{"compound": "tetragonal TaPt", "space_group": "P4/nmm, #129", "system": "biaxially strained by +1.5% in the (100) plane", "method": "HSE06", "remark": "without LO-TO splitting", "top zone-centre optical mode [1/cm]": 189}
{"compound": "orthorhombic NiSi2P3", "space_group": "Imm2, #44", "system": "uniaxial strain ∥ [100]: +3%", "method": "LDA", "D(E) averaged from about 0.2 eV below to about 0.2 eV above EF [states/eV per atom]": 0.276, "applied uniaxial stress (σ > 0 for tension) [GPa]": 3.707}